Calculated properties

1. SiH<sub>2</sub> on the hydroxylated (0001) face of alpha-phase Al<sub>2</sub>O<sub>3</sub> bearing 15.3 bridging OH nm⁻², molecularly adsorbed at 0.73 per nm²: rev-vdW-DF2//r2SCAN+rVV10 (remark: not checked against measurements) adsorption energy (negative if bound) -1.83 eV
2. Si-terminated NiSi<sub>2</sub>(111) with an adlayer of PF<sub>3</sub>, 1.15 nm² of surface per periodic cell: rev-vdW-DF2 (remark: not checked against measurements) mean adsorption energy per adsorbate (negative if bound) (1.7 per nm²) -0.06 eV, mean adsorption energy per adsorbate (negative if bound) (2.6 per nm²) -0.09 eV
3. amorphous InGaZnO4 (cooled at 270 K/ps), Zn atom (bonded to 4 O; 2.39 Å from the defect) at an O vacancy (charge +2; the missing O was bonded to 1 In, 1 Ga and 1 Zn; nearest metals Ga at 1.7 Å, Zn at 2.4 Å, In at 2.9 Å, Zn at 3.1 Å and In at 3.6 Å): LAK on r2SCAN geometries (remark: such values missed their lab check; a learned potential made the glass; the structure isn't a minimum in HSE06) quadrupole coupling C_Q of ⁶⁷Zn 24.1 MHz
4. CH<sub>3</sub>N(CH<sub>3</sub>)CHCHN(CH<sub>3</sub>)CH<sub>3</sub>(ads) → CH<sub>3</sub>N(CH<sub>3</sub>)CHCN(CH<sub>3</sub>)CH<sub>3</sub>(ads) + H(ads) on the Co(0001) surface: r2SCAN+rVV10//rev-vdW-DF2 (remark: the same calculation in rev-vdW-DF2 missed its lab check) activation barrier from the adsorbed reactant 0.50 eV, energy of the transition state relative to the gas-phase reactant -1.71 eV